First-principles data

When GaSb/InP0.5Sb0.5 on GaSb(001) is calculated with HSE06+SOC, the ΔE$_c$ (InP$_{0.5}$Sb$_{0.5}$ relative to GaSb) is -0.379 eV, the ΔE$_v$ (GaSb relative to InP$_{0.5}$Sb$_{0.5}$) is 0.273 eV, the calculated E$_g$(GaSb) is 0.589 eV and the calculated E$_g$(InP$_{0.5}$Sb$_{0.5}$) is 0.483 eV.